Simulation summary

* tetragonal MoAl2 (I4_1/amd), under an applied pressure of 4 GPa: DFT (PBE) (remark: doubtful: the average over energy may be far from the value at the Fermi level itself, and can even change the other way) density of states within about 0.4 eV of the Fermi level 0.765 states/eV per atom